Simulation summary

- Cu₂HgSiSTe₂Se (space group Cm): r2SCAN+rVV10 calculated min. direct gap 0.338 eV
- ordered MgSi₁.₅Ge₀.₅O₅ (space group P1̄): DFT-PBEsol transverse sound velocity vt of the polycrystalline aggregate 4.948 km/s, elastic Debye temperature θD 758.8 K
- BaIr₂Pd intermetallic (space group R3m): DFT-HSE06 calculated band gap Eg 0.00 eV
- orthorhombic VIr: DFT-PBEsol transverse sound velocity vt of the polycrystalline aggregate 2.924 km/s, elastic Debye temperature θD 410.3 K
- ordered InTe₀.₅Se₀.₅ (space group P4mm): DFT-PBEsol ⟨ρλ⟩ (orientational average) 13.42 10⁻¹⁶ Ω m², product of resistivity and electron mean free path in the ab plane 12.03 10⁻¹⁶ Ω m², ρλ product along [001] 17.41 10⁻¹⁶ Ω m², Poisson's ratio (Voigt–Reuss–Hill average) 0.343, aggregate compressional wave velocity VP 3.079 km/s, transverse sound velocity vt of the polycrystalline aggregate 1.506 km/s
- TiCuAu (space group I4mm): WC net spin moment 0.10 μB/atom
- WMoC (tungsten molybdenum carbide) (space group P3̄m1): DFT-r2SCAN a-axis lattice constant 3.053 Å, cell length c 9.298 Å, ρ_calc 12.91 g/cc, mean distance to the closest neighbouring atom 2.113 Å
- ordered Mg₀.₂₅Cd₀.₂₅Hg₀.₅S (space group Cm): DFT-r2SCAN volume 25.0 A^3/atom